Q: What does harmonic transition-state theory on r²SCAN+rVV10//rev-vdW-DF2 give for the reaction Al(dmap)Cl2* → Al(dmap)Cl* + Cl* on Al/Ni-terminated NiAl(110) (dmap: 1-dimethylamino-2-propoxide) (remark: the same calculation in rev-vdW-DF2 missed its lab check on barriers; an adsorbate has partly split; the saddle has no imaginary mode on a rigid slab)?
A: The log10 kf(200 °C) in s⁻¹ is 12.5, the log10 kf(300 °C) in s⁻¹ is 12.5 and the log10 kf(400 °C) in s⁻¹ is 12.5.

Q: What does r²SCAN+rVV10 give for the reaction RuCpEt(CO)2 → Ru(C5H5)Et(CO)* + CO (RuCpEt(CO)2 = dicarbonyl(cyclopentadienyl)(ethyl)ruthenium) on 2×1-reconstructed Si(100) with both atoms of each dimer terminated by one H apiece (1.18 nm² cell) (remark: this method missed its lab check on barriers; a lower path may exist)?
A: The reaction barrier from the adsorbed state is 2.31 eV and the ETS relative to the separated reactants is 1.79 eV.

Q: What does HSE06 on r²SCAN geometries give for an O atom (bonded to 3 In; to 3 In and 1 Zn without the defect; 2.72 Å from the defect) at an O vacancy holding one H (charge -1; as H on metal; the missing O was bonded to 1 In, 2 Ga and 1 Zn; nearest metals Ga at 1.9 Å, Ga at 2.2 Å, In at 2.3 Å, Ga at 2.9 Å and Zn at 3.0 Å) in amorphous InGaZnO₄ with a low mass density of 4.75 g cm⁻³ (remark: such values missed their lab check; a learned potential made the glass; metals trap two of the electrons, and in HSE06 such forms are almost never as stable as charge +1)?
A: The ¹⁷O quadrupolar coupling constant C_Q is -2.92 MHz.

Task: estimate the ωB97M-V//ωB97X-D3(BJ) result for the gas-phase dissociation SnHEt2 → SnEt2 + H (remark: not checked against measurements).
Answer: bond dissociation energy (BDE) at 0 K 2.00 eV

Task: estimate the r²SCAN-D4/SMD//B3LYP-D4 result for F⁻-induced Si–O bond scission in the SiO₂ model cluster Si(OH)₃-OSi(OH)₃ in water (1 further explicit water, etchant at 1 mol/L, associative path) (remark: this method missed its lab check; the change with temperature is unreliable; with so few waters the separated reactants lie too high, so the etchant seems too reactive).
Answer: log10 of the reaction rate per bond in 1/s from the Eyring equation at 80 °C with 1 M etchant 5.4

Q: What does r²SCAN give for N_Ge at a Ge dangling-bond site backed by three Ge atoms near the Ge(001)/Al₂O₃ interface (0.5 Å into the Ge from interface 2, the lower (001) face of Ge against Al2O3) (remark: one site in one model; not checked against measurements)?
A: The passivation reaction energy (negative if exothermic) exchanging atoms with N2 molecules and Ge (Fermi level at mid-gap of Ge) is 0.66 eV.

Task: estimate the r²SCAN result for Al (space group Fm3̄m) (in biaxial tension in (111), equal strains in the plane, free along its normal).
Answer: elastic strain energy per atom under a biaxial strain of 12% 141.8 meV atom⁻¹, elastic strain energy per atom under a biaxial strain of 13% 158.7 meV atom⁻¹ and elastic strain energy per atom under a biaxial strain of 14% 175.2 meV atom⁻¹

Task: estimate the r²SCAN with HSE06 band edges + a polaron self-interaction correction result for a chlorine dopant on an oxygen site in ferroelectric LiNbO₃ (remark: this method missed its lab check on levels).
Answer: ZPL for capture of a valence-band hole (initial charge state 0) 4.32 eV, Franck–Condon shift for hole capture at charge 0 0.82 eV, mean energy of the phonons coupled to hole capture by a centre of charge 0 81 meV, lower bound on the HR factor for hole capture at charge 0 10.0, classical barrier height Eb for nonradiative h⁺ capture at q = 0 3.75 eV and photoluminescence linewidth at 300 K for recombination of a valence-band hole with the defect in charge state 0 0.63 eV